Calculated properties

NbAl3 (I4/mmm) (D022 structure, in biaxial tension in (001), equal strains in the plane, free along its normal) was studied in r²SCAN, where its Nb-Al bond length (most elongated bond) under a biaxial strain of 0% equals 2.710 Å, its Nb-Al bond length (most elongated bond) under a biaxial strain of 0.8% equals 2.731 Å, its Nb-Al bond length (most elongated bond) under a biaxial strain of 2% equals 2.764 Å, its Nb-Al bond length (most elongated bond) under a biaxial strain of 4% equals 2.818 Å, its Nb-Al bond length (most elongated bond) under a biaxial strain of 6% equals 2.872 Å and its Nb-Al bond length (most elongated bond) under a biaxial strain of 8% equals 2.926 Å.